DFT results

We ran rev-vdW-DF2 on the reaction Zn(dmap)* → Zn* + dmap* on Ni(111) (dmap: 1-dimethylamino-2-propoxide) and found that its Zn-N distance in the transition state (breaking bond) is 3.04 Å, its magnitude of the transition state's imaginary frequency (rigid slab) is 67 cm-1, its net Bader charge on the adsorbate in the transition state is -0.28 e and its zero-point correction to the forward barrier is -0.05 eV.